Computed values

Task: estimate the r²SCAN result for amorphous 48.4Bi₂O₃–36.1HfO₂–15.6Nb₂O₅ (mol%) (remark: a learned potential made the glass).
Answer: static dielectric constant 30.461

Q: What does r²SCAN give for O₁₀Sn₃Ti₂ [#35]?
A: The electron Frohlich coupling is 3.78, the electron polaron binding is 251 meV, the electron polaron mass is 5.1 m_e, the hole Frohlich coupling is 4.23, the hole polaron binding is 284 meV and the hole polaron mass is 7.5 m_e.

Q: What does G0W0@HSE06 give for Ba₂O₈V₂Zn [#14] (geometry optimized with r2SCAN)?
A: The calculated band gap is 6.08 eV.

Task: estimate the r²SCAN result for F₁₂Hg₃KRb₂ [#2].
Answer: net moment 0.06 μB/atom

Task: estimate the r²SCAN+SOC result for Mn2CoB2 [P4/mbm].
Answer: magnetic anisotropy constant -0.059 MJ/m³ and magnetic anisotropy energy -0.0056 meV per magnetic atom

Task: estimate the r²SCAN with HSE06 band edges result for N replacing O in cubic scandium oxide [#206] (remark: further charges may be stable).
Answer: transition level above valence band (+3/+2) 1.10 eV

Task: estimate the r²SCAN+SOC result for Bi2OS2 [P4/nmm] (remark: The undoped crystal's own electrons and holes change the coefficient by 10 μV/K or more up to 10¹⁸ per cm³ at 600 K and up to 10¹⁹ at 900 K, and the second set's often at heavier doping and lower temperature too. Those values, of which some even have their sign reversed, hang on the gap, and on giving electrons and holes the same relaxation time. r2SCAN usually makes a gap too narrow. HSE06 gives these bands a gap of 0.64 eV).
Answer: undoped conductivity over relaxation time (900 K) 1.0 ×10¹⁸ per Ω m s

Task: estimate the r²SCAN result for Sr₃Zn [#123].
Answer: states at Fermi level 0.58 per eV per atom and unenhanced Sommerfeld coefficient 5.48 mJ/(mol K²)

Q: What does r²SCAN give for B₄IrLa₂Ru₄ [#69]?
A: The field gradient Vzz (Ir) is 21.0 ×10²¹ V/m² and the field gradient's asymmetry (Ir) is 0.94.

Q: What does r²SCAN give for the Mössbauer hyperfine parameters of 193Ir in IrLa₄Pt [#12]?
A: The quadrupole splitting (Ir) is -6.35 mm/s, the field gradient Vzz (Ir) is -37.7 ×10²¹ V/m² and the field gradient's asymmetry (Ir) is 0.75.

Task: estimate the r²SCAN result for the 193Ir Mössbauer spectrum of Mg8Ir2Pd [Immm].
Answer: quadrupole splitting (Ir) -0.80 mm/s, field gradient Vzz (Ir) -4.92 ×10²¹ V/m² and field gradient's asymmetry (Ir) 0.60

Q: What does r²SCAN+SOC give for MnTiSnO6 [P42nm]?
A: The orbital moments (spins along c, Mn) is -0.015 μB and the orbital moments (spins along a, Mn) is -0.016 μB.

Task: estimate the r²SCAN result for the Mössbauer hyperfine parameters of 197Au in AuIn₂Ni [#44].
Answer: quadrupole splitting (Au) 1.52 mm/s, field gradient Vzz (Au) 12.7 ×10²¹ V/m² and field gradient's asymmetry (Au) 0.92

Task: estimate the r²SCAN result for the Mössbauer hyperfine parameters of 197Au in AuCLa₃ [#12].
Answer: quadrupole splitting (Au) -2.61 mm/s, field gradient Vzz (Au) -24.3 ×10²¹ V/m² and field gradient's asymmetry (Au) 0.23

Q: What does G0W0@PBE give for zinc-blende copper(I) bromide (geometry optimized with r2SCAN)?
A: The calculated least direct gap is 2.27 eV.
As measured, it has a band gap of 2.94 eV (cubic, 293 K).

Task: estimate the r²SCAN result for Ba5In2Bi [I4/mcm].
Answer: field gradient Vzz (In) 5.98 ×10²¹ V/m², field gradient's asymmetry (In) 0.23, quadrupole coupling size (In) 112 MHz, highest NQR line (In) 18.5 MHz, field gradient Vzz (Bi) 7.54 ×10²¹ V/m² and field gradient's asymmetry (Bi) 0.00

Task: estimate the r²SCAN+SOC result for Sc2AlCrS6 [R3].
Answer: orbital moments (spins along c, Cr) -0.018 μB and orbital moments (spins along a, Cr) -0.017 μB

Task: estimate the r²SCAN+SOC result for Au₄Mn₂Pt [#12].
Answer: magnetic anisotropy constant 0.74 MJ/m³, magnetic anisotropy energy 0.27 meV per magnetic atom, magnetic anisotropy field 2.1 T, magnetic hardness parameter 1.09 and bound on the energy product 156 kJ/m³

Task: estimate the r²SCAN+SOC result for MoSe₂Te₂W [#156].
Answer: valence spin splitting 470 meV

Task: estimate the r²SCAN result for the 193Ir Mössbauer spectrum of LaYIr2Ga2 [P-3m1].
Answer: quadrupole splitting (Ir) 5.22 mm/s, field gradient Vzz (Ir) 33.8 ×10²¹ V/m² and field gradient's asymmetry (Ir) 0.00

Task: estimate the r²SCAN+SOC result for Al₃CuMn₂ [#123].
Answer: magnetic anisotropy constant 0.016 MJ/m³ and magnetic anisotropy energy 0.0040 meV per magnetic atom

Q: What does r²SCAN give for Ir₃RuZr₄ [#139]?
A: The field gradient Vzz (Ru) is 1.14 ×10²¹ V/m².

Q: What does r²SCAN+rVV10 give for C₄H₁₄Cl₄HgN₂ [#14]?
A: The field gradient Vzz (Hg) is -26.9 ×10²¹ V/m² and the field gradient's asymmetry (Hg) is 0.18.

Task: estimate the HSE06+SOC result for holes in AlPSe₄ [#112].
Answer: highest power factor over relaxation time (300 K) 4.7 ×10¹⁰ W/(m K² s), highest power factor over relaxation time (600 K) 10 ×10¹⁰ W/(m K² s) and highest power factor over relaxation time (900 K) 16 ×10¹⁰ W/(m K² s)

Q: What does r²SCAN+SOC give for Cr₃RbSe₃ [#176]?
A: The orbital moments (spins along c, Se) is 0.004 μB.

Task: estimate the r²SCAN result for Ca₂SrZn [#71].
Answer: resistivity times mean free path along worst axis 24.7 ×10⁻¹⁶ Ω m²

Q: What does r²SCAN shifted to the HSE06 gap give for ClF₆K₂ [#12]?
A: The direct absorption at 589 nm is 3.8 per μm and the efficiency of an ideal solar cell 0.5 μm thick by direct absorption is 15.7 %.

Task: estimate the r²SCAN with HSE06 band edges result for Zr on La's site in La2MgGeO6 [R-3].
Answer: transition level below conduction band (0/-1) 0.59 eV

Task: estimate the r²SCAN+U+rVV10 result for AuCu₂F₈ [#2].
Answer: states at the Fermi level per eV per atom of its element (Cu 3d) 1.89, states at the Fermi level per eV per atom of its element (Au 5d) 0.36 and states at the Fermi level per eV per atom of its element (F 2p) 0.36

Q: What does r²SCAN give for Rb2IrF6 [P-3m1]?
A: The field gradient Vzz (Ir) is 44.0 ×10²¹ V/m² and the field gradient's asymmetry (Ir) is 0.00.

Q: What does r²SCAN give for F₁₂Hg₃LiRb₂ [#148]?
A: The hole mass (in the ab plane) is 36 m_e and the hole mass (along c) is 14 m_e.

Task: estimate the r²SCAN result for C₂Ca₁₁N₁₀ [#136].
Answer: hole Frohlich coupling 4.03 and hole polaron binding 219 meV